Calculated properties

We ran r2SCAN on Sb-substituted 4H-SiC (P63mc, 6.25% of Si atoms replaced, dopant density 3.0×10²¹ cm⁻³) (periodic neutral impurity centers of 3m symmetry, pseudo-cubic site with a first shell of 4 C, pristine r2SCAN lattice vectors, non-SOC calculation) (remark: the same calculation in HSE06 missed its lab check; another form is close in energy, and other methods may prefer it) and found that its theoretical doping-induced band gap change between the host-like band edges is -0.111 eV.

We ran PBE0-D3(BJ)//ωB97X-D3(BJ) on the gas-phase dissociative ionization e⁻ + ScH2(NH2) → ScH2⁺ + NH2 + 2 e⁻ (remark: not checked against measurements; a ground state's spin is unsure) and found that its minimum energy thermochemically required for the reaction at 0 K is 11.00 eV.

We ran PBEsol ΔSCF on r²SCAN+rVV10 geometries on a C atom (in C3H7ClSi; bonded to 2 H and 2 C) of reacted Si(nPr)Cl3 (split into C3H7ClSi (on Co) and 2 × Cl (on Co)) on bare Co(0001) surface (adsorbed at an areal density of 1.19/nm²) (remark: not checked against measurements; other products may be lower; the hole is probably overscreened in this small cell; a charge-transfer final state, so the main line may lie higher) and found that its core-level C 1s binding-energy shift (relative to C bonded to 2 H and 2 C in gaseous Si(nPr)Cl3, after adding the adsorbate-free surface's work function) is -1.16 eV.

When Ru2Si in Pnma (r2SCAN-optimized geometry with lattice parameters b < a < c) is calculated with r²SCAN + SOC, the ρλ along the a axis at constant λ is 16.8 ×10⁻¹⁶ Ω m², the (ρ₀λ)_b, constant mean free path is 9.21 ×10⁻¹⁶ Ω m², the ρλ along the c axis at constant λ is 16.7 ×10⁻¹⁶ Ω m² and the resistivity-mean free path product ρλ in the constant-λ approximation (from the orientationally averaged conductivity) is 13.2 ×10⁻¹⁶ Ω m².